DFT results

r²SCAN+rVV10 predicts that a sheet of TaWSe4 has a density of states within about 0.4 eV of the Fermi level of 0.446 states/eV per atom.

GGA-PBE gives monoclinic V<sub>2</sub>SbTeS in P2<sub>1</sub>/m a density of states within about 0.4 eV of the Fermi level of 0.621 states/eV per atom.

GGA-PBE gives a neutral Al-on-Sb antisite in InAlNSb in P3m1 (36-atom cell) a density of states within about 0.4 eV of the Fermi level of 0.228 states/eV per atom.

GGA-PBE predicts that a neutral Ir-on-Rh antisite defect in tetragonal IrRh<sub>4</sub>Al<sub>5</sub> in P4/m (cell size N<sub>atoms</sub> = 30) (remark: doubtful) has a density of states within about 0.4 eV of the Fermi level of 0.269 states/eV per atom.

rev-vdW-DF2 gives Bi substituting for Sn in TiSnSe4 in P2/m (1 in 4) a density of states within about 0.4 eV of the Fermi level of 0.356 states/eV per atom.

GGA-PBEsol gives the (11-20) surface of NiAs-type ZrTe in P63/mmc (3.7 Å film) a density of states within about 0.4 eV of the Fermi level of 1.261 states/eV per atom.

GGA-PBEsol predicts that Al substituting for Sn in SnSi2Ge3 in P3m1 (1 in 4) has a density of states within about 0.4 eV of the Fermi level of 0.115 states/eV per atom.

optB86b-vdW gives a neutral Co-on-Al antisite defect (next to 8 Al and 6 Co) in cubic Co<sub>7</sub>Al<sub>9</sub> in Pm-3m (cell size N<sub>atoms</sub> = 32) a density of states within about 0.4 eV of the Fermi level of 0.514 states/eV per atom, a spin polarisation near the Fermi level of 3.28 %, a net spin moment of the cell of 0.562 μB and a largest spin moment on one atom of 0.061 μB.

GGA-PBE predicts that pyrite-type ruthenium dioxide has a density of states within about 0.4 eV of the Fermi level of 0.492 states/eV per atom.

revPBE predicts that monoclinic MnFe<sub>2</sub>Co in P2/m has a density of states within about 0.4 eV of the Fermi level of 1.154 states/eV per atom, a spin polarisation near the Fermi level of 23.91 % and a largest spin moment on one atom of 2.324 μB.

r²SCAN gives Ru5Pt in P-6m2 (under +1.5% of biaxial strain in the (0001) plane) a density of states within about 0.4 eV of the Fermi level of 0.917 states/eV per atom.

r²SCAN+D3(BJ)-ATM gives a neutral Si monovacancy in FeB-type lanthanum monosilicide (cell size N<sub>atoms</sub> = 32) a density of states within about 0.4 eV of the Fermi level of 0.818 states/eV per atom.

GGA-PBE gives orthorhombic Mg<sub>3</sub>Ni<sub>18</sub>Pt<sub>2</sub>B<sub>6</sub> in Immm (near pair) (remark: doubtful) a density of states within about 0.4 eV of the Fermi level of 0.714 states/eV per atom.

DFT-LDA gives a substitutional Au impurity at the Ru site (next to 4 Co, 4 Nb and 4 Ru) in tetragonal Nb<sub>2</sub>Ru<sub>3</sub>Co<sub>3</sub> in P-4m2 (x_Au = 16.7%) a density of states within about 0.4 eV of the Fermi level of 1.011 states/eV per atom.

GGA-PBEsol predicts that a neutral Al monovacancy in θ-Al<sub>2</sub>Cu (cell size N<sub>atoms</sub> = 24) has a density of states within about 0.4 eV of the Fermi level of 0.379 states/eV per atom.

r²SCAN gives a neutral Ir monovacancy in L12 TaIr<sub>3</sub> in Pm-3m (cell size N<sub>atoms</sub> = 32) a density of states within about 0.4 eV of the Fermi level of 0.443 states/eV per atom.